DFT results

Sn3InAu2 [Pn-3m] was studied in r2SCAN, where its bulk modulus equals 74 GPa.
Within r2SCAN, PtMnY [Pnma] is found to have an atomic volume of 20.2 Å³ per atom.